Simulation summary

Pd5SnSe (P4/mmm) by r2SCAN+rVV10 → density of states within about 0.4 eV of the Fermi energy 0.547 states/eV per atom
La2Pt5Zn5 (Pmmm), substitutional Ag on the Pt site (next to 6 Zn), 1 out of 10 by PBEsol → energy of substitution 1.07 eV
Ti2NbCN2 (I4mm), (110) face, slab thickness = 8.6 Å by HSE06 → workfunction 2.96 eV
Hf5MoRu4 (P4/mmm), (110) face, slab thickness = 6.8 Å by PBEsol (remark: doubtful) → density of states within about 0.2 eV of the Fermi energy 1.108 states/eV per atom